Computed values

Compound & Space group & Case & Theory & Remark & Result \\
\hline
c-BN:Ge (F-43m) with Ge_N on 6.25% of N sites, 5.3×10²¹ cm⁻³ & - & periodic impurity array (q = 0), undoped r2SCAN latt. params., site sym. -43m, w/o SOC & TASK on r2SCAN geometries & not checked against measurements; another form is close in energy, and other methods may prefer it; its carriers are neither clearly free nor bound; the valence band edge is ill-defined & calculated mean energy of the lowest minority-spin impurity band in the gap above the valence band edge 1.79 eV; calculated bottom of the lowest minority-spin dopant-induced band in the gap, with respect to the VBM 1.59 eV; calculated top of the lowest impurity band in the minority-spin channel in the band gap, measured from the valence band maximum 2.62 eV; lowest in-gap impurity-band occupancy (minority spin) 96 %; germanium share of the lowest minority-spin impurity-derived band in the band gap 37 %; share of the lowest minority-spin intragap impurity band carried by the host atoms adjacent to the Ge dopant 29 % \\
Cu(acac)2 adsorbed on Al-terminated θ-CuAl2(001) precovered with 21.9 Cu per nm² & - & 1.83 nm² cell, acac: acetylacetonate & rev-vdW-DF2 & this method missed its lab check on clean surfaces; the surface itself rearranges; the layer rearranges into a lower form than its reference; an adsorbed state may be short-lived; it may split as it lands; the layer is metastable; the clean surface was searched harder than the layer & weakening of adsorption relative to the clean surface (positive if weaker) 1.16 eV \\
cyclo[CH(O)CH2CH2CHCHCH2CH2CH] adsorbed on Rh(100) & - & - & r2SCAN+rVV10//rev-vdW-DF2 & the same calculation in rev-vdW-DF2 missed its lab check & formation energy relative to H2O(g), CH4(g) and H2(g) 6.84 eV \\
Ru(Me-amd)2(CO)2 adsorbed on Ru(0001) precovered with 4.4 C2H5 per nm² & - & 1.59 nm² cell, Me-amd: N,N'-dimethylacetamidinate & rev-vdW-DF2 & this method missed its lab check on clean surfaces; the layer rearranges into a higher form than its reference, and a lower one may exist; the search may have missed a lower arrangement of the layer; it binds differently on the clean surface & weakening of adsorption relative to the clean surface (positive if weaker) 2.79 eV \\
amorphous GeS2 network & - & reaction Ge-S + HCl → Ge-Cl + H-S of one molecule with one Ge-S bond, site selected as typical, Ge–S distance 2.27 Å, first shell of 4 S for the attacked Ge and 2 Ge for the leaving S, Ge–S–Ge = 82° & r2SCAN+rVV10 & this method missed its lab check on reaction energies; a learned potential made the glass & energy change on reaction, starting from the free gas and the gas-free glass (negative when favoured) -0.13 eV \\
corundum (aluminium oxide) & - & interstitial Co, charge 0, spin 1/2, about C1 symmetry, nucleus: O with 4 Al at 1.84 to 1.94 Å, 2.53 Å from the atom with the most spin & DD-PBE0 on HSE06 geometries & this charge is never the stable one & ¹⁷O A_iso 56.1 MHz; axial component of the ¹⁷O hyperfine tensor, (A∥ − A_iso)/2 4.24 MHz; quadrupolar coupling constant χ of oxygen-17 2.96 MHz; site spin magnetisation (Voronoi-cell integration) -0.038 electrons \\
ScAl7N8 & Cm & Ba on Al's site, an ordered alloy, on the 2a site with 4 N neighbours at a mean 1.91 Å & r2SCAN with HSE06 band edges + a polaron self-interaction correction & the host's gap may be too narrow; this method missed its lab check & (0/−) CTL above the VBM 1.66 eV; (0/−) CTL below the CBM 3.69 eV \\
OOH adsorbed on Ir(111) with a precoverage of 7.8 CO nm⁻² & - & periodic surface cell of 1.03 square nanometres & optB88-vdW//rev-vdW-DF2 & the same calculation in rev-vdW-DF2 missed its lab check on clean surfaces; the layer rearranges into a higher form than its reference, and a lower one may exist; an adsorbed state may be short-lived & ΔE_form (ref. H2O(g) and H2(g)) 3.44 eV; weakening of adsorption relative to the clean surface (positive if weaker) 0.30 eV \\
ZB gallium(III) arsenide & - & Ga-As pair (Ga(As)–As(Ga)), charge +1, spin 1/2, about Cs symmetry, nucleus: Ga with 3 As at 2.43 to 2.48 Å and 1 Ga at 2.49 Å, 2.49 Å from the atom with the most spin, mean of 2 alike & PBEsol on HSE06 geometries & probably depends on the cell's size; sensitive to the k-mesh; the isotropic part lacks core polarization & A_iso(⁶⁹Ga) 159 MHz; ⁶⁹Ga anisotropic hyperfine parameter b (A∥ = a + 2b) 27.0 MHz \\
monoclinic hafnium dioxide & - & Lu-Lu pair (Lu(Hf)–Lu(Hf)), charge -1, spin 1/2, about C1 symmetry, nucleus: O with 3 Hf at 2.05 to 2.15 Å, 2.68 Å from the atom with the most spin & HSE06 & this charge is never the stable one & site-projected net spin of p character (PAW sphere) 0.065 electrons \\
the aqueous cleavage of the Si-N bond of Si(NHSiH3)F2-NHSiH3 (a cluster model of silicon nitride) by H3PO4 with H3O⁺ & - & 3 further explicit waters, etchant at 1 mol/L, its parts already together, associative path & PBE0-D3(BJ)/SMD//B3LYP-D4 & this method missed its lab check; the vibrations don't confirm a saddle & ΔG(isolated reactants → transition state 2) for cleavage of the Si–N bond at 25 °C 14.9 kJ/mol \\
Ni2Al3 & P-3m1, no. 164 & In diffusion by exchange with a vacancy, starting from In_Ni + V_Ni, lowest-energy pair with In moved to the Al site & PBEsol on r2SCAN geometries & not checked against measurements; the host rearranges differently round the pair and the lone vacancy & binding energy of the solute–vacancy pair (positive values mean binding) 0.83 eV \\